Computed values

| Crystal | Symmetry | System | Theory | Strain energy [meV atom⁻¹] | σ (uniaxial, tension positive) [GPa] |
|---|---|---|---|---|---|
| SrCu2O2 | I41/amd, #141 | uniaxially strained by +2% along [001], zero transverse strain | PET-OMAD-S (machine-learned potential) | 3.291 | 3.588 |